At the HSE06+D3(BJ) level, Pt3ZrS5Te3 (P3m1, trigonal) shows a calculated band gap of 0.0 eV.